Calculated properties

rutile titania, point defect Pt_Ti, spin state with total moment 1 μB for defect charge -1 and 0 μB for defect charge -2 | DD-r2SCAN (remark: the spin is unsure; depends on the cell's size; such values missed their lab check) | vertical photoionization energy (electron release from charge -2) 0.76 eV
amorphous 1:4:1 indium-gallium-zinc oxide, O atom (bonded to 3 Ga; 2.43 Å from the defect) at interstitial H (charge -1; as H on metal; nearest metals Ga at 1.6 Å, Ga at 1.6 Å, Ga at 2.5 Å, Ga at 3.1 Å and Ga at 3.3 Å) | r2SCAN (remark: such values missed their lab check; a learned potential made the glass; usually not the lowest form at this charge; includes a lasting rearrangement of the glass) | quadrupole coupling C_Q of ¹⁷O -2.84 MHz | field-gradient asymmetry η 0.87
the reaction HCOOH* → CHOH* + O* on Ru(10-15) precovered with 0.6 cymene per nm², 1.69 nm² cell, cymene: p-cymene | harmonic transition-state theory on RPBE//rev-vdW-DF2 (remark: the barrier may be far too high, as the path may not begin at the reactant's lowest pose; the search may have missed a lower arrangement of the layer; any barrier to entering the layer is left out) | log10 of the reaction probability per collision from the gas (300 °C, if the layer doesn't block it) -7.7
Sc-substituted polar orthorhombic ZrO₂ with Sc on 12.5% of cation sites and 3.12% of the O sites vacant to compensate it, epitaxially strained to the (001) plane of the polar phase at 0% biaxial strain, in its own lowest-energy orientation, single Zr₂₈Sc₄O₆₂ SQS | r2SCAN (remark: not checked against measurements) | shortest edge of the pseudocubic cell 5.074 Å | middle edge of the pseudocubic cell 5.114 Å | longest edge of the pseudocubic cell 5.251 Å
2×1-reconstructed Si(001) with all other surface sites terminated by H, reaction SnH3* + H* → SnH2* + H2(g) (elimination from an adsorbed fragment; the group's H leaves with the other site's H) at the two atoms of one dimer (Si-SnH3 and Si-H), 2.36 nm² supercell | HSE06-D3(BJ)//r2SCAN+rVV10 (remark: not checked against measurements) | activation barrier 2.08 eV | overall barrier (largest rise from any state to a later one, desorption included) 2.08 eV
WS₂ monolayer, etch step O3(g) → O (on 1 S) + O2 (near the surface, with no covalent bond to it) (O3 breaking its O-O bond), 1.39 nm² surface cell | r2SCAN+rVV10 | zero-point correction to the activation barrier (from the adsorbed state) -0.05 eV | zero-point correction to the transition-state energy (relative to the separated reactants) -0.01 eV | zero-point correction to the adsorption energy before reaction 0.04 eV
(001)-oriented tetragonal P4mm BaTiO₃ sandwiched between SrO-terminated SrRuO₃(001) (bottom) and Au(001) (top), with the electrodes shorted, 17 cation planes thick, ending in TiO2, cubic perovskite SrRuO3 and fcc Au strained to fit the film, abrupt single-domain model, polarized away from the top interface, reached by spontaneous reversal from the opposite polarity, planes counted from the interface that the polarization points away from | r2SCAN+rVV10 (remark: not checked against measurements) | out-of-plane polar cation-anion offset in cation plane 1 0.13 Å | out-of-plane polar cation-anion offset in cation plane 2 0.08 Å | out-of-plane polar cation-anion offset in cation plane 3 0.15 Å | out-of-plane polar cation-anion offset in cation plane 4 0.11 Å | out-of-plane polar cation-anion offset in cation plane 5 0.14 Å | out-of-plane polar cation-anion offset in cation plane 6 0.12 Å
bixbyite indium sesquioxide, point defect N_O, spin state with total moment 1 μB for defect charge 0 and 0 μB for defect charge -1 | r2SCAN (remark: the host also self-traps holes; such values missed their lab check) | emission width at 0 K (hole capture at charge -1) 0.38 eV
magnesia, Ti_Mg-N_O pair, charge +1, C4v symmetry, atom: the defect's N, with 1 Ti and 5 Mg as neighbours | r2SCAN | on-site force constant (stiffest axis, with all other atoms held) 28.6 eV/Å² | on-site force constant (middle axis, with all other atoms held) 14.9 eV/Å² | on-site force constant (softest axis, with all other atoms held) 14.8 eV/Å²
fluorinated (1̄11)-oriented slab of monoclinic ZrO₂ with 18.0 × 10¹⁴ fluorine atoms per cm², reaction Zr* + 4 F* + NH3(g) → Zr vacancy + ZrF3(NH2)(g) + HF(g) at a top Zr atom (originally bonded to 6 F; already out on the surface, 6.4 Å from its lattice site), 1.33 nm² supercell with the surface rebuilt | RPBE//r2SCAN+rVV10 (remark: r2SCAN+rVV10 missed its lab check on which materials etch; the surface has many rebuilt forms, and lower ones may exist; the surface is metastable, as it has a lower form) | overall reaction energy per atom removed 2.16 eV
near-interface V_Al in a pseudomorphic Al₀.₅Ga₀.₅N/GaN(0001) heterostructure, in Al₀.₅Ga₀.₅N, 3.5 Å from interface 2 (GaN (0001̄), N face, against Al₀.₅Ga₀.₅N), 4 N neighbours | HSE06 (remark: one site in one model; this method missed its lab check) | isotropic N-14 hyperfine coupling of the atom with the most spin (charge state -1) 17.2 MHz
rhombohedral AlLaO3 in No. 167, bismuth-on-aluminum substitution, net spin 1 μB at charge +1 and 0 μB at charge 0 | HISS (remark: one charge is never the lowest (negative U); such values missed their lab check) | relaxation energy (charge +1, from the geometry of charge 0) 1.37 eV | Huang Rhys factor (charge +1, from the geometry of charge 0) 52 | effective phonon energy (charge +1, along the +1/0 configuration coordinate) 22 meV | relaxation energy (charge 0, from the geometry of charge +1) 1.33 eV | Huang Rhys factor (charge 0, from the geometry of charge +1) 41 | effective phonon energy (charge 0, along the +1/0 configuration coordinate) 27 meV
rearranged form of α-cristobalite SiO2(101) with NH2, after adsorbing 1.2 HCl per nm², reaction HCl(g) → HCl(surface, split or whole), 1.63 nm² cell | RPBE//r2SCAN+rVV10 (remark: not checked against measurements; the surface is metastable, as it has a lower form) | mean reaction energy (from zero up to this coverage) -0.54 eV | mean reaction energy (from 0.6 per nm² up to this coverage) -0.71 eV
Si₀.₇₅Ge₀.₂₅(001) channel strained to Si with HfO₂/SiO₂ as gate dielectric, added Cl atom (bonded to 1 Si at 2.08 Å; 0.5 Å into the amorphous SiO2 from the Si0.75Ge0.25/SiO2 interface at the channel's lower face) at a Si dangling bond (backed by two Ge and one Si) with added Cl (charge 0; 0.1 Å into the Si0.75Ge0.25 from the Si0.75Ge0.25/SiO2 interface at the channel's lower face) in a stack | PBEsol ΔSCF on HSE06 geometries (remark: atoms' shifts narrowly missed their lab check; one small model of the interface; the alloy is an ordered stand-in) | core-level Cl 2p3/2 binding energy (from the valence band maximum of Si0.75Ge0.25, calibrated to one measured line) 198.97 eV
clean (001) surface of germanium with 2×1 periodicity, reaction SiH2Cl2(g) → SiHCl2* + H* (dissociative adsorption; SiHCl2 goes to the Ge atom and H to the Ga atom) at the two atoms of one dimer (bare Ge and bare Ga), 2.56 nm² surface cell | RPBE//r2SCAN+rVV10 (remark: not checked against measurements) | adsorption energy before reaction (negative if bound) 0.33 eV | reaction energy (from the separated reactants to the product) -0.31 eV
bare molybdenum (110) substrate, band of the C-H stretch of CH bonded to two C and Mo (one mode per cell) at the reacting site before the step C5H5* → C5H4* + H* (earlier: Cp is adsorbed alone), cell area 1.1 nm² | rev-vdW-DF2 | mean length of the stretching bonds 1.090 Å